V_Ge near the fully strained Si₀.₅Ge₀.₅/Si(001) heterointerface (7.8 Å into the Si0.5Ge0.5 from interface 1, at a site bonded to 2 Ge + 2 Si) was studied in TASK (remark: one site in one model; shallow levels aren't counted; a nearby site is lower; a lower state of another sort isn't counted), where its q(EF = E_VBM), Si₀.₅Ge₀.₅ equals 0.00 e and its favored charge state under n-type-limit conditions, EF = EC of Si₀.₅Ge₀.₅ equals -2 e.
Within DFT-r2SCAN, interstitial hydrogen near the interface of SiO₂ with Si₀.₅Ge₀.₅(001) pseudomorphically strained to Si (5.6 Å into the amorphous SiO2 from interface 1, bonded to 1 O at charge +1, bonded to 1 Si at charge -1) (remark: one site in one model; shallow levels aren't counted; its depth differs with its charge) is found to have a q(EF = E_VBM), Si₀.₅Ge₀.₅ of 1 e and a favored charge state under n-type-limit conditions, EF = EC of Si₀.₅Ge₀.₅ of -1 e.